{"compound": "Ta2Cu(211) surface", "space_group": "I4/mcm, tetragonal", "method": "r²SCAN", "surface energy [J/m2]": 2.57}